Simulation summary

At the DFT (r2SCAN) level, MgAlB4 (space group Pbam) shows a nearest-neighbour B–B distance of 1.69 angstrom, a first-neighbor distance r(Al–B) of 2.20 angstrom and a first-neighbor distance r(Mg–B) of 2.53 angstrom. At the DFT (r2SCAN) level, BaNbO3 (space group P6_3/mmc) shows a conduction-band density-of-states effective mass of 1.8 mₑ, an effective conduction band density of states (300 K) of 6.1e+19 cm^-3, a CB1–CB2 separation of 0.00 eV, a hole effective mass mp* of 0.74 mₑ, a valence band DOS mass of 1.3 mₑ and a hole effective density of states (Nv) at 300 K of 3.8e+19 cm^-3. At the DFT (r2SCAN) level, La2Pd5Al3 (space group Ibam) shows a reflectance (λ = 450 nm) of 51 %, a reflectance (λ = 550 nm) of 53 %, a reflectance (λ = 633 nm) of 60 % and a reflectance (λ = 650 nm) of 60 %. At the hybrid DFT (HSE06) level, KAlGe2O6 (space group C2/c) shows a theoretical bandgap energy of 5.31 eV. According to DFT (r2SCAN), bismuth magnesium titanate (Bi2MgTiO6) (space group P4mm) has an EFG tensor eigenvalue Vzz for Bi of 20.7 ×10²¹ V/m², an EFG asymmetry (Bi) of 0.72, an unsigned quadrupole coupling constant (QCC) of Bi of 211 MHz, a Bi NQR frequency ν_NQR (highest line) of 33.6 MHz, an EFG tensor eigenvalue Vzz for Mg of -0.93 ×10²¹ V/m² and an EFG asymmetry (Mg) of 0.00. According to DFT (r2SCAN), ZnRhSnS4 (space group Imma) has a first-neighbor distance r(Zn–S) of 2.36 angstrom, a first-neighbor distance r(Rh–S) of 2.38 angstrom and a first-neighbor distance r(Sn–S) of 2.55 angstrom. According to r²SCAN+rVV10, Y8AuGe3Te4 (space group R-3m) has a wavelength at the reflectance minimum of 490 nm and a dip reflectivity R_dip of 32 %. According to DFT (r2SCAN), ScTi2Pt9 (space group P4/mmm) has an EFG tensor eigenvalue Vzz for Sc of 0.44 ×10²¹ V/m², an EFG asymmetry (Sc) of 0.00, an unsigned quadrupole coupling constant (QCC) of Sc of 2.32 MHz, a Sc NQR frequency ν_NQR (highest line) of 0.496 MHz, an EFG tensor eigenvalue Vzz for Ti of -0.23 ×10²¹ V/m² and an EFG asymmetry (Ti) of 0.00.